Computed values

crystal  symmetry  functional  remark  energy of mixing from PtI2Br and PtBrCl2 in the C2/c structure [meV/atom]
Pt2IBr2Cl3  Cc, no. 9  B1WC  doubtful: it includes the strain energy of another functional's geometry  1.688
PtIBrCl  C2, no. 5  mBEEF  doubtful: it includes the strain energy of another functional's geometry  -19.11